Calculations on the Re_Hf defect (12-fold site) in Hf₅Te₄ (I4/m) (on 1 of 15 sublattice sites) with HSE06 yield a substitutional energy of 1.06 eV.

Calculations on the Pt_Cu defect in Nb₄Cu₃ (Cmmm) (on 1 of 12 sublattice sites) with rVV10 (remark: doubtful: it includes the strain energy of another functional's geometry) yield a substitutional energy of -1.25 eV.

With PBEsol, we obtain for Mg substituting for Ti in NiAs-type TiSe (P63/mmc) (1 in 18) a substitutional energy of 1.13 eV.

Calculations on Fe substituting for Ru in NaBa3RuO6 (R-3c) (1 in 4) with r2SCAN (remark: not the ground state; doubtful: two programs disagree under PBEsol) yield a substitutional energy of 0.12 eV.